Computed values

When MgMn2SSe2 in Imm2 (on the lattice of MgZn2SSe2) is calculated with DFT (r2SCAN), the polycrystalline shear modulus in the Voigt-Reuss-Hill approximation is 12.05 GPa, the aggregate Young's modulus Y (VRH) is 34.40 GPa, the largest local magnetic moment (spin contribution) is 4.443 μ_B, the Poisson's ratio (Voigt–Reuss–Hill average) is 0.427, the longitudinal sound velocity vl (polycrystalline) is 4.897 km/s and the transverse elastic wave velocity in the polycrystal is 1.748 km/s.
When Be1 Te2 Zn1 in I4̄2d is calculated with MACE-MPA-0 (machine-learned potential), the polycrystalline shear modulus in the Voigt-Reuss-Hill approximation is 27.83 GPa, the aggregate Young's modulus Y (VRH) is 71.67 GPa, the second-order elastic constant C11 is 82.81 GPa, the second-order elastic constant C12 is 43.79 GPa, the second-order elastic constant C13 is 44.40 GPa and the second-order elastic constant C33 is 76.26 GPa.
When Au2 Ni2 W1 in C2/m is calculated with MACE-MPA-0 (machine-learned potential), the polycrystalline shear modulus in the Voigt-Reuss-Hill approximation is 62.55 GPa, the aggregate Young's modulus Y (VRH) is 170.8 GPa, the Poisson's ratio (Voigt–Reuss–Hill average) is 0.365, the longitudinal sound velocity vl (polycrystalline) is 4.313 km/s, the transverse elastic wave velocity in the polycrystal is 1.988 km/s and the Debye temperature derived from elastic moduli is 272.9 K.
When In5 Mn1 Yb1 in P4/mmm is calculated with MACE-MPA-0 (machine-learned potential), the polycrystalline shear modulus in the Voigt-Reuss-Hill approximation is 24.63 GPa, the aggregate Young's modulus Y (VRH) is 62.57 GPa, the second-order elastic constant C11 is 74.81 GPa, the second-order elastic constant C12 is 21.72 GPa, the second-order elastic constant C13 is 34.42 GPa and the second-order elastic constant C33 is 79.93 GPa.